{"formula": "adsorbed O₃ on the iridium (211) surface already bearing 1.6 methylcyclopentadienyl groups per square nanometer", "case": "periodic surface cell of 1.82 square nanometres", "xc": "rev-vdW-DF2", "remark": "includes a transfer of charge that depends on the cell, and is probably overstated; an adsorbed state may be short-lived; only a state on top of the layer, and a chemisorbed one may have been missed; it may split as it lands", "max. O-O bond length (adsorbate) [Å]": 1.34}